Calculated properties

1. rhombohedral Pb₂Ta₁₅O₃₂ in R-3, No. 148: MACE-MPA-0 (machine-learned potential) (remark: doubtful: the cell is unstable against strain in DFT) single-crystal elastic constant C44 5.08 GPa, Poisson's ratio ν_H in the Hill approximation 0.404
2. tetragonal Ta₃W₄ in I4/mmm, No. 139: PET-MAD-S 1.6 (machine-learned potential) single-crystal elastic constant C44 95.85 GPa, Poisson's ratio ν_H in the Hill approximation 0.297, polycrystalline longitudinal sound velocity 4.125 km/s, S-wave velocity of the polycrystalline material 2.217 km/s, Debye temperature Θ_D from the average sound velocity 288.0 K
3. tetragonal Cd₄ZnTe₅ in I-4, No. 82: PET-OMAD-S (machine-learned potential) single-crystal elastic constant C44 21.73 GPa, Poisson's ratio ν_H in the Hill approximation 0.332, polycrystalline longitudinal sound velocity 3.274 km/s, S-wave velocity of the polycrystalline material 1.642 km/s, Debye temperature Θ_D from the average sound velocity 171.2 K
4. Ca3Lu4O9 in R3: SevenNet-l3i5 (machine-learned potential) single-crystal elastic constant C44 34.79 GPa, Poisson's ratio ν_H in the Hill approximation 0.314
5. cubic PdNiSb in F-43m, No. 216: PBEsol single-crystal elastic constant C44 14.84 GPa, Poisson's ratio ν_H in the Hill approximation 0.440, polycrystalline longitudinal sound velocity 4.226 km/s, S-wave velocity of the polycrystalline material 1.385 km/s, Debye temperature Θ_D from the average sound velocity 183.4 K
6. tetragonal MgLaPd₂Al in P4/nmm, No. 129: SevenNet-0 (machine-learned potential) single-crystal elastic constant C44 15.96 GPa, Poisson's ratio ν_H in the Hill approximation 0.427, polycrystalline longitudinal sound velocity 3.723 km/s, S-wave velocity of the polycrystalline material 1.331 km/s, Debye temperature Θ_D from the average sound velocity 164.0 K
7. rhombohedral LaSc₂AlO₆ in R3, No. 146: SevenNet-l3i5+D3(BJ) (machine-learned potential) single-crystal elastic constant C44 68.13 GPa, Poisson's ratio ν_H in the Hill approximation 0.294, polycrystalline longitudinal sound velocity 7.328 km/s, S-wave velocity of the polycrystalline material 3.955 km/s, Debye temperature Θ_D from the average sound velocity 581.4 K
8. tetragonal MnFeCo₂ in P4/mmm, No. 123: MEAM (force field) single-crystal elastic constant C44 129.5 GPa, Poisson's ratio ν_H in the Hill approximation 0.361
9. cubic TaNbMoMn in F-43m, No. 216: PBEsol single-crystal elastic constant C44 78.71 GPa, Poisson's ratio ν_H in the Hill approximation 0.316, polycrystalline longitudinal sound velocity 5.662 km/s, S-wave velocity of the polycrystalline material 2.937 km/s, Debye temperature Θ_D from the average sound velocity 395.6 K
10. Mn2Fe5Co in I4mm: MEAM (force field) single-crystal elastic constant C44 112.4 GPa, Poisson's ratio ν_H in the Hill approximation 0.315, polycrystalline longitudinal sound velocity 5.791 km/s, S-wave velocity of the polycrystalline material 3.008 km/s, Debye temperature Θ_D from the average sound velocity 441.5 K
11. trigonal NiPtBi₂ in P-3m1, No. 164: PET-OMat-S (machine-learned potential) single-crystal elastic constant C44 34.62 GPa, Poisson's ratio ν_H in the Hill approximation 0.349, polycrystalline longitudinal sound velocity 3.228 km/s, S-wave velocity of the polycrystalline material 1.554 km/s, Debye temperature Θ_D from the average sound velocity 186.6 K
12. LiZrPtGa in F-43m: PBEsol single-crystal elastic constant C44 103.3 GPa, Poisson's ratio ν_H in the Hill approximation 0.290, polycrystalline longitudinal sound velocity 4.914 km/s, S-wave velocity of the polycrystalline material 2.674 km/s, Debye temperature Θ_D from the average sound velocity 356.8 K
13. rhombohedral RbNbI₆ in R-3, No. 148: PET-OMAD-S (machine-learned potential) single-crystal elastic constant C44 6.97 GPa, maximum phonon frequency at Γ (simulation cell) 166.8 cm^-1, Poisson's ratio ν_H in the Hill approximation 0.344, polycrystalline longitudinal sound velocity 1.718 km/s, S-wave velocity of the polycrystalline material 0.837 km/s, Debye temperature Θ_D from the average sound velocity 82.89 K
14. hexagonal CsSnBi in P6₃mc, No. 186: PET-MAD-S 1.6 (machine-learned potential) single-crystal elastic constant C44 12.69 GPa, Poisson's ratio ν_H in the Hill approximation 0.249, polycrystalline longitudinal sound velocity 2.366 km/s, S-wave velocity of the polycrystalline material 1.368 km/s, Debye temperature Θ_D from the average sound velocity 127.9 K
15. rhombohedral TiHf₂NbC₄ in R3m, No. 160: PET-OMAD-S (machine-learned potential) single-crystal elastic constant C44 192.4 GPa, Poisson's ratio ν_H in the Hill approximation 0.217, polycrystalline longitudinal sound velocity 6.873 km/s, S-wave velocity of the polycrystalline material 4.133 km/s, Debye temperature Θ_D from the average sound velocity 606.0 K
16. tetragonal La₄CoTe₂ in I4/mmm, No. 139: PET-OMat-S (machine-learned potential) single-crystal elastic constant C44 6.59 GPa, Poisson's ratio ν_H in the Hill approximation 0.361, polycrystalline longitudinal sound velocity 3.033 km/s, S-wave velocity of the polycrystalline material 1.414 km/s, Debye temperature Θ_D from the average sound velocity 150.9 K
17. rhombohedral Ir₂Cu₃ in R-3m, No. 166: MACE-MPA-0 (machine-learned potential) single-crystal elastic constant C44 67.32 GPa, Poisson's ratio ν_H in the Hill approximation 0.313, polycrystalline longitudinal sound velocity 4.734 km/s, S-wave velocity of the polycrystalline material 2.471 km/s, Debye temperature Θ_D from the average sound velocity 347.6 K
18. hexagonal Zr₄GeC₂As in P-6m2, No. 187: PET-OMat-S (machine-learned potential) single-crystal elastic constant C44 110.5 GPa, Poisson's ratio ν_H in the Hill approximation 0.258, polycrystalline longitudinal sound velocity 6.192 km/s, S-wave velocity of the polycrystalline material 3.538 km/s, Debye temperature Θ_D from the average sound velocity 459.1 K
19. rhombohedral In₂Ga₃Al₃As₈ in R3m, No. 160: MACE-MPA-0 (machine-learned potential) single-crystal elastic constant C44 23.56 GPa, Poisson's ratio ν_H in the Hill approximation 0.310, empirically estimated Vickers hardness 4.208 GPa
20. trigonal AsSeCl in P3m1, No. 156: PET-OMAD-S+D3(BJ) (machine-learned potential) single-crystal elastic constant C44 15.73 GPa, Poisson's ratio ν_H in the Hill approximation 0.266
21. rhombohedral Ge₂SnN₄ in R3m, No. 160: SevenNet-0 (machine-learned potential) single-crystal elastic constant C44 77.99 GPa, maximum phonon frequency at Γ (simulation cell) 761.6 cm^-1, Poisson's ratio ν_H in the Hill approximation 0.298, empirically estimated Vickers hardness 12.95 GPa, polycrystalline longitudinal sound velocity 6.701 km/s, S-wave velocity of the polycrystalline material 3.597 km/s
22. HfZr3Au2 in P4mm: SevenNet-l3i5 (machine-learned potential) single-crystal elastic constant C44 44.75 GPa, Poisson's ratio ν_H in the Hill approximation 0.387, polycrystalline longitudinal sound velocity 3.883 km/s, S-wave velocity of the polycrystalline material 1.670 km/s, Debye temperature Θ_D from the average sound velocity 202.8 K
23. MoRu3 in P63/mmc: SevenNet-l3i5 (machine-learned potential) single-crystal elastic constant C44 62.66 GPa, Poisson's ratio ν_H in the Hill approximation 0.387, polycrystalline longitudinal sound velocity 5.914 km/s, S-wave velocity of the polycrystalline material 2.537 km/s, Debye temperature Θ_D from the average sound velocity 351.0 K
24. tetragonal Mn₂Fe₂PdNi₃ in P4/mmm, No. 123: PET-OMat-S (machine-learned potential) single-crystal elastic constant C44 99.81 GPa, Poisson's ratio ν_H in the Hill approximation 0.313, polycrystalline longitudinal sound velocity 5.264 km/s, S-wave velocity of the polycrystalline material 2.746 km/s, Debye temperature Θ_D from the average sound velocity 395.3 K
25. Sr3Pt in P6322: SevenNet-l3i5 (machine-learned potential) single-crystal elastic constant C44 10.11 GPa, Poisson's ratio ν_H in the Hill approximation 0.297, polycrystalline longitudinal sound velocity 2.695 km/s, S-wave velocity of the polycrystalline material 1.449 km/s, Debye temperature Θ_D from the average sound velocity 138.0 K
26. trigonal Hf₂STe₃ in P-3m1, No. 164: MACE-MPA-0+D3(BJ) (machine-learned potential) single-crystal elastic constant C44 13.15 GPa, maximum phonon frequency at Γ (simulation cell) 247.0 cm^-1, Poisson's ratio ν_H in the Hill approximation 0.202
27. hexagonal Y₃PdAl₃Si₂ in P-62m, No. 189: PET-OMat-S (machine-learned potential) single-crystal elastic constant C44 80.23 GPa, Poisson's ratio ν_H in the Hill approximation 0.227, polycrystalline longitudinal sound velocity 6.040 km/s, S-wave velocity of the polycrystalline material 3.591 km/s, Debye temperature Θ_D from the average sound velocity 439.6 K
28. La2ScZn in P4mm: SevenNet-l3i5 (machine-learned potential) single-crystal elastic constant C44 10.17 GPa, Poisson's ratio ν_H in the Hill approximation 0.344, polycrystalline longitudinal sound velocity 3.110 km/s, S-wave velocity of the polycrystalline material 1.518 km/s, Debye temperature Θ_D from the average sound velocity 166.3 K
29. Y2Sc2CSn2 in I4/mmm: MACE-MPA-0 (machine-learned potential) single-crystal elastic constant C44 39.68 GPa, Poisson's ratio ν_H in the Hill approximation 0.218, polycrystalline longitudinal sound velocity 5.237 km/s, S-wave velocity of the polycrystalline material 3.143 km/s, Debye temperature Θ_D from the average sound velocity 365.8 K
30. rhombohedral AgCu₃Al₃ in R3m, No. 160: PET-MAD-S 1.6 (machine-learned potential) single-crystal elastic constant C44 45.05 GPa, Poisson's ratio ν_H in the Hill approximation 0.308, polycrystalline longitudinal sound velocity 5.114 km/s, S-wave velocity of the polycrystalline material 2.694 km/s, Debye temperature Θ_D from the average sound velocity 370.1 K
31. FeNi2W in P4/mmm: PET-OMat-S (machine-learned potential) single-crystal elastic constant C44 154.5 GPa, Poisson's ratio ν_H in the Hill approximation 0.287
32. tetragonal Ni₄Pt₄Cu in I4/mmm, No. 139: SevenNet-l3i5 (machine-learned potential) single-crystal elastic constant C44 75.70 GPa, maximum phonon frequency at Γ (simulation cell) 224.1 cm^-1, energy relative to the composition-weighted average of Ni₈Cu and Pt₈Cu in their I4/mmm forms -58.21 meV atom⁻¹, Poisson's ratio ν_H in the Hill approximation 0.378, polycrystalline longitudinal sound velocity 4.246 km/s, S-wave velocity of the polycrystalline material 1.882 km/s